In the lab, Ge (Fd-3m) shows a Poisson's ratio of 0.278 (close to -s12/s11, cube-axis value), a Knoop hardness of 7.85 GPa (diamond, 298 K), a longitudinal speed of sound of 5400 m/s, or 5.4 km/s, a transverse speed of sound of 3.18 km/s (298 K, quasi-isotropic) and a Debye temperature of 366 K (calorimetric, low-temperature limit).
Task: estimate the PBE result for Ge-I.
Answer: VRH Poisson's ratio 0.193, Vickers hardness (empirical model) 6.260 GPa, polycrystalline longitudinal sound velocity 4.732 km s⁻¹, vt (polycrystal) 2.918 km s⁻¹ and Debye temperature from elastic constants 328.8 K

Task: estimate the PBEsol result for GaAl2As3 (I-4m2, #119) (-1% uniaxial strain along [001]).
Answer: V/N 23 Å^3/atom

Task: estimate the PBEsol result for AuCu3Sn4 (Pmma, #51) (+2% biaxial strain in the (001) plane, other dimensions held).
Answer: mean density of states in a window of roughly ±0.4 eV centred on EF 0.351 states/eV per atom, E(ε) − E(0) 8.912 meV atom⁻¹ and average of the two in-plane principal stresses (tension taken as positive) 3.698 GPa

Q: What does GFN1-xTB (tight binding) give for Al4PAs3 (Pmm2, #25)?
A: The compression modulus is 69 GPa.